First-principles data

halite (common salt), conduction-band electrons / r2SCAN + spin-orbit coupling / max. power factor/τ (T = 300 K): 2.7 ×10¹⁰ W/(m K² s) / max. power factor/τ (T = 600 K): 7.4 ×10¹⁰ W/(m K² s) / max. power factor/τ (T = 900 K): 13 ×10¹⁰ W/(m K² s)
3R-MoSe2 [R3m], holes / r2SCAN + spin-orbit coupling (remark: The undoped crystal's own electrons and holes change the coefficient by 10 μV/K or more up to 10¹⁸ per cm³ at 900 K, and the second set's often at heavier doping and lower temperature too. Those values hang on the gap, and on giving electrons and holes the same relaxation time. r2SCAN usually makes a gap too narrow. HSE06 gives these bands a gap of 1.37 eV) / highest power factor normalised by the relaxation time at 300 K with a Seebeck coefficient of magnitude no less than 100 microvolts per K: 4.1 ×10¹⁰ W/(m K² s) / highest power factor normalised by the relaxation time at 600 K with a Seebeck coefficient of magnitude no less than 100 microvolts per K: 14 ×10¹⁰ W/(m K² s)